Calculated properties

Compound	Space group	Functional	Result
intermetallic CoPd$_5$	Cmmm	EAM (force field)	G$_{Hill}$ 57.96 GPa; VRH Young's modulus 158.8 GPa; Voigt-Reuss-Hill Poisson ratio ν$_{VRH}$ 0.369; isotropic aggregate V$_P$ 4.931 km s⁻¹; polycrystalline transverse sound velocity 2.244 km s⁻¹; Debye temperature from elastic constants 310.9 K
calcium palladium selenide Ca$_4$PdSe$_6$	R-3c	GGA-PBEsol	G$_{Hill}$ 12.37 GPa; VRH Young's modulus 33.63 GPa; c$_{11}$ 65.19 GPa; c$_{12}$ 32.69 GPa; c$_{13}$ 22.68 GPa